| compound | space group | theory | bulk elastic modulus [GPa] |
|---|---|---|---|
| Ca2Pt4Ga3Sn | P-4m2, tetragonal | r²SCAN | 116 |
| Zr3NiAu2Al3 | P-62m, hexagonal | r²SCAN | 146 |